* monoclinic Rb$_2$Ag$_4$S$_3$ (space group C2/m): r²SCAN pressure coefficient of the band gap dE_g/dP 6.5 meV/GPa, calculated change in band gap per unit volumetric strain -0.23 eV, calculated change in the smallest direct energy gap per unit volumetric strain -0.23 eV, bulk modulus B 36.1 GPa
* trigonal La$_6$MnGe$_2$S$_{14}$ (space group P3): r²SCAN pressure coefficient of the band gap dE_g/dP -21.6 meV/GPa, calculated change in band gap per unit volumetric strain 1.38 eV, calculated change in the smallest direct energy gap per unit volumetric strain 1.09 eV, logarithmic derivative of the magnetic moment with respect to volume 0.02, bulk modulus B 64.1 GPa
* monoclinic C$_4$H$_6$O$_4$ (space group P2$_1$/c): r2SCAN+rVV10 pressure coefficient of the band gap dE_g/dP -6.6 meV/GPa, calculated change in band gap per unit volumetric strain 0.12 eV, calculated change in the smallest direct energy gap per unit volumetric strain 0.10 eV, bulk modulus B 17.7 GPa
* H-type La$_2$Si$_2$O$_7$: r²SCAN pressure coefficient of the band gap dE_g/dP 35.3 meV/GPa, calculated change in band gap per unit volumetric strain -4.35 eV, bulk modulus B 123 GPa
* Na4CaSi2Se6 (space group C2): r²SCAN pressure coefficient of the band gap dE_g/dP 32.7 meV/GPa, calculated change in band gap per unit volumetric strain -0.91 eV, calculated change in the smallest direct energy gap per unit volumetric strain -1.20 eV, bulk modulus B 27.7 GPa
* trigonal Sr$_3$Cu$_2$RhO$_9$ (space group P$\bar{3}$m1): r²SCAN pressure coefficient of the band gap dE_g/dP 18.2 meV/GPa, calculated change in band gap per unit volumetric strain -2.79 eV, logarithmic derivative of the magnetic moment with respect to volume 0.16, bulk modulus B 153 GPa
* rhombohedral CrZr$_6$I$_{12}$ (space group R$\bar{3}$): r2SCAN+rVV10 pressure coefficient of the band gap dE_g/dP -41.3 meV/GPa, calculated change in band gap per unit volumetric strain 0.89 eV, calculated change in the smallest direct energy gap per unit volumetric strain 0.69 eV, bulk modulus B 21.5 GPa
* strontiohurlbutite (SrBe$_2$(PO$_4$)$_2$): r²SCAN pressure coefficient of the band gap dE_g/dP 71.7 meV/GPa, calculated change in band gap per unit volumetric strain -5.79 eV, calculated change in the smallest direct energy gap per unit volumetric strain -5.51 eV, bulk modulus B 80.7 GPa
* orthorhombic YMnO$_3$ (space group Pnma): r2SCAN+U pressure coefficient of the band gap dE_g/dP -27.5 meV/GPa, calculated change in band gap per unit volumetric strain 4.68 eV, calculated change in the smallest direct energy gap per unit volumetric strain 4.66 eV, logarithmic derivative of the magnetic moment with respect to volume 0.16, bulk modulus B 170 GPa
* monoclinic RbHS$_2$O$_7$ (space group P2$_1$/c): r²SCAN pressure coefficient of the band gap dE_g/dP 137 meV/GPa, calculated change in band gap per unit volumetric strain -1.85 eV, calculated change in the smallest direct energy gap per unit volumetric strain -1.85 eV, bulk modulus B 13.5 GPa
* triclinic Ca$_4$MnN$_4$ (space group P$\bar{1}$): r²SCAN pressure coefficient of the band gap dE_g/dP -19.4 meV/GPa, calculated change in band gap per unit volumetric strain 1.79 eV, calculated change in the smallest direct energy gap per unit volumetric strain 1.93 eV, logarithmic derivative of the magnetic moment with respect to volume 0.43, bulk modulus B 92.3 GPa
* orthorhombic K$_3$VS$_4$ (space group Pnma): r2SCAN+rVV10 pressure coefficient of the band gap dE_g/dP -9.3 meV/GPa, calculated change in band gap per unit volumetric strain 0.21 eV, calculated change in the smallest direct energy gap per unit volumetric strain 0.21 eV, bulk modulus B 22.8 GPa
* CsGaS2-mC16 (space group C2/c): r2SCAN+rVV10 pressure coefficient of the band gap dE_g/dP 19.8 meV/GPa, calculated change in band gap per unit volumetric strain -0.34 eV, calculated change in the smallest direct energy gap per unit volumetric strain -2.80 eV, bulk modulus B 17.2 GPa
* quadruple perovskite YMn3Al4O12: r2SCAN+U pressure coefficient of the band gap dE_g/dP 14.6 meV/GPa, calculated change in band gap per unit volumetric strain -3.35 eV, calculated change in the smallest direct energy gap per unit volumetric strain -3.30 eV, logarithmic derivative of the magnetic moment with respect to volume 0.26, bulk modulus B 229 GPa
* monoclinic Ba$_8$Ni$_6$N$_7$ (space group C2/c): r²SCAN pressure coefficient of the band gap dE_g/dP 0.2 meV/GPa, calculated change in band gap per unit volumetric strain -0.01 eV, calculated change in the smallest direct energy gap per unit volumetric strain -0.35 eV, logarithmic derivative of the magnetic moment with respect to volume 1.11, bulk modulus B 59.5 GPa
* orthorhombic C$_{13}$H$_{11}$ClCuN$_3$ (space group Cmc2$_1$): r2SCAN+rVV10 pressure coefficient of the band gap dE_g/dP -190 meV/GPa, calculated change in band gap per unit volumetric strain 2.69 eV, calculated change in the smallest direct energy gap per unit volumetric strain 2.58 eV, bulk modulus B 14.1 GPa
* monoclinic Ti(SO$_3$)$_2$ (space group P2$_1$/c): r2SCAN+U pressure coefficient of the band gap dE_g/dP -76.5 meV/GPa, calculated change in band gap per unit volumetric strain 2.05 eV, calculated change in the smallest direct energy gap per unit volumetric strain 2.23 eV, bulk modulus B 26.8 GPa
* monoclinic Sr$_2$As$_2$O$_7$ (space group C2/m): r²SCAN pressure coefficient of the band gap dE_g/dP 49.5 meV/GPa, calculated change in band gap per unit volumetric strain -3.59 eV, calculated change in the smallest direct energy gap per unit volumetric strain -4.03 eV, bulk modulus B 72.6 GPa
* monoclinic Ga$_2$SeS$_2$ (space group Cc): r²SCAN pressure coefficient of the band gap dE_g/dP 52.1 meV/GPa, calculated change in band gap per unit volumetric strain -1.76 eV, calculated change in the smallest direct energy gap per unit volumetric strain -1.76 eV, bulk modulus B 33.7 GPa
* NaErCl4 (space group P2/c): r2SCAN+rVV10 (remark: 4f levels left out) pressure coefficient of the band gap dE_g/dP -74.8 meV/GPa, calculated change in band gap per unit volumetric strain 1.82 eV, calculated change in the smallest direct energy gap per unit volumetric strain 1.62 eV, bulk modulus B 24.3 GPa
* monoclinic K$_2$WO$_3$S (space group C2/m): r²SCAN pressure coefficient of the band gap dE_g/dP -50.6 meV/GPa, calculated change in band gap per unit volumetric strain 1.29 eV, calculated change in the smallest direct energy gap per unit volumetric strain 1.29 eV, bulk modulus B 25.5 GPa
* monoclinic BaLaAgTe$_3$ (space group P2$_1$/m): r2SCAN+rVV10 pressure coefficient of the band gap dE_g/dP -54.6 meV/GPa, calculated change in band gap per unit volumetric strain 1.86 eV, calculated change in the smallest direct energy gap per unit volumetric strain 1.13 eV, bulk modulus B 34.1 GPa
* C2H4K2N8O2 (space group P21/c): r2SCAN+rVV10 pressure coefficient of the band gap dE_g/dP -34.1 meV/GPa, calculated change in band gap per unit volumetric strain 0.91 eV, calculated change in the smallest direct energy gap per unit volumetric strain 0.08 eV, bulk modulus B 26.7 GPa
* monoclinic Na$_2$H$_2$P$_2$O$_6$·6H$_2$O (space group C2/c): r2SCAN+rVV10 pressure coefficient of the band gap dE_g/dP 109 meV/GPa, calculated change in band gap per unit volumetric strain -3.63 eV, calculated change in the smallest direct energy gap per unit volumetric strain -3.64 eV, bulk modulus B 33.4 GPa